Calculated properties

* HfIrAuIn (space group F$\bar{4}$3m, cubic), using the HfIrCuIn cell parameters: HSE12s+SOC density of states within about 0.2 eV of the Fermi level 0.411 states/eV per atom, mean Fermi velocity 6.268 10⁵ m/s
* wurtzite CdO, +1% uniaxial strain parallel to [1$\bar{1}$00]: r2SCAN lattice constant c 5.621 Å, density 6.475 g/cm³, mean distance to the nearest neighbour 2.199 Å, shortest distance from Cd to its first shell of neighbours 2.199 Å, longest distance from Cd to its first shell of neighbours 2.234 Å, mean transverse strain -0.503 % [experiment: unstrained CdO (Fm-3m): density = 8.15 g/cm³ (293 K, crystalline)]